r2SCAN+rVV10 run on C12H15ClN2OS in P-1 finished: number of 2p electrons per carbon atom in filled states = 2.8, mean energy of the filled carbon 2p states measured from the valence band edge = -5.38 eV, number of 1s electrons per hydrogen atom in filled states = 0.7, mean energy of the filled hydrogen 1s states measured from the valence band edge = -5.69 eV, number of 2p electrons per oxygen atom in filled states = 4.7, mean energy of the filled oxygen 2p states measured from the valence band edge = -3.98 eV
r2SCAN+rVV10 run on monoclinic Cs4H2BrCl in P2/m finished: number of 5p electrons per cesium atom in filled states = 6.0, mean energy of the filled cesium 5p states measured from the valence band edge = -7.99 eV, number of 1s electrons per hydrogen atom in filled states = 1.6, mean energy of the filled hydrogen 1s states measured from the valence band edge = -0.13 eV, number of 4p electrons per bromine atom in filled states = 5.8, mean energy of the filled bromine 4p states measured from the valence band edge = -2.07 eV
r2SCAN run on monoclinic Rh3CrAs4 in Pm finished: number of 4p electrons per arsenic atom in filled states = 3.4, EF-referenced center of mass of the occupied As 4p partial DOS = -4.59 eV
r2SCAN run on orthorhombic PtTa2Ti in Ama2 finished: number of 3d electrons per titanium atom in filled states = 2.9, EF-referenced center of mass of the occupied Ti 3d partial DOS = -1.76 eV, number of 5d electrons per tantalum atom in filled states = 4.1, EF-referenced center of mass of the occupied Ta 5d partial DOS = -2.38 eV, number of 5d electrons per platinum atom in filled states = 8.7, EF-referenced center of mass of the occupied Pt 5d partial DOS = -4.55 eV
r2SCAN+rVV10 run on BaY2Se4 in Pnma finished: number of 5p electrons per barium atom in filled states = 6.0, mean energy of the filled barium 5p states measured from the valence band edge = -12.47 eV, number of 4d electrons per yttrium atom in filled states = 1.7, number of 4p electrons per selenium atom in filled states = 4.9, mean energy of the filled selenium 4p states measured from the valence band edge = -1.82 eV
r2SCAN+rVV10 run on monoclinic C6H7ClCoN2O3 in P2_1/c finished: number of 3d electrons per cobalt atom in filled states = 7.2, mean energy of the filled cobalt 3d states measured from the valence band edge = -1.94 eV, number of 2p electrons per carbon atom in filled states = 2.4, mean energy of the filled carbon 2p states measured from the valence band edge = -6.19 eV, number of 2p electrons per oxygen atom in filled states = 4.7, mean energy of the filled oxygen 2p states measured from the valence band edge = -4.63 eV
r2SCAN run on cubic Cu7Pd in Fm-3m finished: number of 4d electrons per palladium atom in filled states = 9.5, EF-referenced center of mass of the occupied Pd 4d partial DOS = -3.31 eV, number of 3d electrons per copper atom in filled states = 9.8, EF-referenced center of mass of the occupied Cu 3d partial DOS = -2.77 eV
r2SCAN run on tetragonal Cu2SrP2 in P4/nmm finished: number of 3d electrons per copper atom in filled states = 9.7, EF-referenced center of mass of the occupied Cu 3d partial DOS = -3.31 eV, number of 3p electrons per phosphorus atom in filled states = 4.2, EF-referenced center of mass of the occupied P 3p partial DOS = -3.51 eV
r2SCAN+rVV10 run on FrSrAt3 in Cmcm finished: number of 6p electrons per astatine atom in filled states = 5.7, mean energy of the filled astatine 6p states measured from the valence band edge = -0.99 eV
r2SCAN+U run on monoclinic CsNa2Fe3P4O14Cl in C2/c finished: number of 2p electrons per oxygen atom in filled states = 5.1, mean energy of the filled oxygen 2p states measured from the valence band edge = -4.44 eV, number of 3p electrons per chlorine atom in filled states = 5.7, mean energy of the filled chlorine 3p states measured from the valence band edge = -3.05 eV
r2SCAN+rVV10 run on monoclinic C3H6N6O in P2_1/c finished: number of 2p electrons per carbon atom in filled states = 2.8, mean energy of the filled carbon 2p states measured from the valence band edge = -5.28 eV, number of 1s electrons per hydrogen atom in filled states = 0.6, mean energy of the filled hydrogen 1s states measured from the valence band edge = -5.13 eV, number of 2p electrons per oxygen atom in filled states = 4.3, mean energy of the filled oxygen 2p states measured from the valence band edge = -3.68 eV
r2SCAN run on tetragonal Sn3Ca5F in I4/mcm finished: number of 5s electrons per tin atom in filled states = 1.7, EF-referenced center of mass of the occupied Sn 5s partial DOS = -6.73 eV, number of 5p electrons per tin atom in filled states = 4.1, EF-referenced center of mass of the occupied Sn 5p partial DOS = -1.30 eV, number of 2p electrons per fluorine atom in filled states = 5.8, EF-referenced center of mass of the occupied F 2p partial DOS = -7.35 eV
r2SCAN run on tetragonal PdGd2SrO5 in P4/mbm finished: number of 2p electrons per oxygen atom in filled states = 5.0, mean energy of the filled oxygen 2p states measured from the valence band edge = -2.69 eV
r2SCAN+rVV10 run on rhombohedral InAuK2I6 in R3 finished: number of 5p electrons per indium atom in filled states = 1.7, number of 5p electrons per iodine atom in filled states = 5.4, mean energy of the filled iodine 5p states measured from the valence band edge = -1.64 eV
r2SCAN+U+rVV10 run on triclinic C5H6N2NiO6 in P-1 finished: number of 2p electrons per nitrogen atom in filled states = 3.4, mean energy of the filled nitrogen 2p states measured from the valence band edge = -5.50 eV, number of 1s electrons per hydrogen atom in filled states = 0.4, mean energy of the filled hydrogen 1s states measured from the valence band edge = -7.47 eV
r2SCAN+U+rVV10 run on monoclinic FeBa2Cl6 in P2_1/c finished: number of 5p electrons per barium atom in filled states = 6.0, mean energy of the filled barium 5p states measured from the valence band edge = -11.54 eV, number of 3d electrons per iron atom in filled states = 6.2, mean energy of the filled iron 3d states measured from the valence band edge = -3.41 eV, number of 3p electrons per chlorine atom in filled states = 5.7, mean energy of the filled chlorine 3p states measured from the valence band edge = -2.35 eV
r2SCAN run on Ba2NiZnN in P4/mmm finished: number of 2p electrons per nitrogen atom in filled states = 4.5, EF-referenced center of mass of the occupied N 2p partial DOS = -3.75 eV
r2SCAN run on orthorhombic SnAs3 in Pmm2 finished: number of 5s electrons per tin atom in filled states = 1.5, EF-referenced center of mass of the occupied Sn 5s partial DOS = -7.01 eV, number of 5p electrons per tin atom in filled states = 2.2, number of 4s electrons per arsenic atom in filled states = 1.7, EF-referenced center of mass of the occupied As 4s partial DOS = -10.97 eV, number of 4p electrons per arsenic atom in filled states = 3.3
r2SCAN+rVV10 run on tetragonal NiCsPS4 in I4/mcm finished: number of 5p electrons per cesium atom in filled states = 6.0, mean energy of the filled cesium 5p states measured from the valence band edge = -8.15 eV, number of 3d electrons per nickel atom in filled states = 8.8, mean energy of the filled nickel 3d states measured from the valence band edge = -1.10 eV, number of 3p electrons per phosphorus atom in filled states = 2.8, number of 3p electrons per sulfur atom in filled states = 4.6
r2SCAN+rVV10 run on trigonal PtRb2As2S6 in P-3 finished: number of 4p electrons per rubidium atom in filled states = 6.0, mean energy of the filled rubidium 4p states measured from the valence band edge = -10.90 eV, number of 5d electrons per platinum atom in filled states = 8.2, mean energy of the filled platinum 5d states measured from the valence band edge = -4.30 eV, number of 4s electrons per arsenic atom in filled states = 1.7, mean energy of the filled arsenic 4s states measured from the valence band edge = -10.64 eV
r2SCAN+rVV10 run on monoclinic PuNpTl2S4 in P2/m finished: number of 6d electrons per plutonium atom in filled states = 2.0, number of 5f electrons per plutonium atom in filled states = 5.3, mean energy of the filled plutonium 5f states measured from the valence band edge = -1.03 eV, number of 3p electrons per sulfur atom in filled states = 4.5, mean energy of the filled sulfur 3p states measured from the valence band edge = -3.38 eV
r2SCAN run on triclinic VTi2Mg3N6 in P-1 finished: number of 3d electrons per titanium atom in filled states = 2.2, mean energy of the filled titanium 3d states measured from the valence band edge = -4.15 eV, number of 3d electrons per vanadium atom in filled states = 3.2, mean energy of the filled vanadium 3d states measured from the valence band edge = -3.57 eV, number of 2p electrons per nitrogen atom in filled states = 4.5, mean energy of the filled nitrogen 2p states measured from the valence band edge = -3.83 eV
r2SCAN+rVV10 run on rhombohedral C9H6N12S4Zn4 in R3m finished: number of 1s electrons per hydrogen atom in filled states = 0.7, mean energy of the filled hydrogen 1s states measured from the valence band edge = -7.54 eV, number of 3p electrons per sulfur atom in filled states = 4.6, mean energy of the filled sulfur 3p states measured from the valence band edge = -1.85 eV
r2SCAN run on orthorhombic K3TiO4F3 in Cmcm finished: number of 3p electrons per potassium atom in filled states = 6.0, mean energy of the filled potassium 3p states measured from the valence band edge = -12.28 eV, number of 3d electrons per titanium atom in filled states = 1.9, mean energy of the filled titanium 3d states measured from the valence band edge = -3.83 eV, number of 2p electrons per oxygen atom in filled states = 4.4, mean energy of the filled oxygen 2p states measured from the valence band edge = -3.33 eV